DFT results

| crystal | symmetry | functional | theoretical smallest valence-to-conduction band gap at the same k-point [eV] |
|---|---|---|---|
| MgMoN2 | #194 | HSE | 2.391 |